First-principles data

With r2SCAN, we obtain for Sr2Au10AlGa [P-4m2] (-3% uniaxial strain along [001]) an average transverse strain of 1.058 %.

Calculations on PuGa [I4/mmm, no. 139] (+2.25% axial strain in the [110] direction) with PBEsol yield an average transverse strain of -0.584 %.

Calculations on hexagonal La2O3 [P-3m1] (-2% uniaxial strain along [11-20]) with PBEsol yield an average transverse strain of 0.924 %.

With HSE06, we obtain for Sc2VAsO8 [I-4, no. 82] (+2% axial strain in the [001] direction) an average transverse strain of -0.425 %.

Calculations on In2TiF6 [P-3m1, no. 164] (+1.6% axial strain in the [1-100] direction) with HSE06 yield an average transverse strain of -0.810 %.

Calculations on Cd2HfTiO6 [R3] (+3% uniaxial strain along [0001]) with HSE06 yield an average transverse strain of -0.620 %.

With r2SCAN, we obtain for Pb2CGe [R3m, no. 160] (+0.75% axial strain in the [0001] direction) an average transverse strain of -0.173 %.

Calculations on Pb2CoTeO6 [R-3, no. 148] (+1.2% axial strain in the [0001] direction) with HSE06 yield an average transverse strain of -0.373 %.

Calculations on NbAs [I41md, no. 109] (-1.5% axial strain in the [110] direction) with r2SCAN yield an average transverse strain of 0.375 %.

With HSE06+D3, we obtain for Hf2Zr2S7Se [P3m1, no. 156] (-1% axial strain in the [0001] direction) an average transverse strain of 0.032 %.

With r2SCAN, we obtain for LaCuGa3 [I4mm, no. 107] (-1% axial strain in the [110] direction) an average transverse strain of 0.261 %.

Calculations on LaGaN2 [P3121, no. 152] (-2.4% axial strain in the [0001] direction) with HSE06 yield an average transverse strain of 0.601 %.